Computed values

Calculations on Al–Cl bond cleavage in Al(CH3CH(CH2)CH3)2Cl* to give Al(CH3CH(CH2)CH3)2* and Cl* on the Al-terminated (10-11) surface of Ni2Al3 with r²SCAN+rVV10//rev-vdW-DF2 (remark: the same calculation in rev-vdW-DF2 missed its lab check) yield an activation energy (Ea) relative to the adsorbed reactant state of 0.28 eV and a TS energy vs. gas-phase reactant of -1.80 eV. With r²SCAN with HSE06 band edges, we obtain for P on Bi's site in Aurivillius-phase SrBi2Ta2O9 [Cmc21] (remark: a further charge may be stable) a maximum stable charge state of 2 e and a lower limit of the stable charge states of 0.00 e.